Calculated properties

Compound; Symmetry; Case; Theory; Remark; Result
Na2ZnS2; Ibam; -; LDA; -; hole mass (harmonic mean over directions) 0.642 m_e
Mg2CdZn2O5; R3m; -3% uniaxial strain along [0001]; r²SCAN; -; "hole mass (harmonic mean over directions) 0.895 m_e; energy relative to the unstrained cell 6.635 meV/atom; uniaxial stress, positive in tension -5.308 GPa"
orthorhombic SiO2; Ima2; +2% biaxial strain parallel to (001); r²SCAN; doubtful; hole mass (harmonic mean over directions) 3.085 m_e
trigonal CdZn3S4; P3m1; under +4.5% shear between [0001] and [11-20]; GGA-PBE; -; "hole mass (harmonic mean over directions) 0.568 m_e; energy relative to the unstrained cell 3.124 meV/atom; shear stress 1.035 GPa"
rhombohedral InGaAl2O6; R3; ε_biax = -3.6% in the (0001) plane, all other strains zero; LDA; -; "hole mass (harmonic mean over directions) 2.559 m_e; energy relative to the unstrained cell 51.06 meV/atom; mean in-plane stress, positive in tension -25.48 GPa"
GeSiO4; Fmmm; -; GGA-PBEsol; doubtful; hole mass (harmonic mean over directions) 1.717 m_e
orthorhombic Ga2BP3; Imm2; -3% biaxial strain parallel to (001); PBEsol+D3(BJ); -; hole mass (harmonic mean over directions) 0.247 m_e
InGa3P3As; Cm; -; GGA-PBEsol; -; hole mass (harmonic mean over directions) 0.152 m_e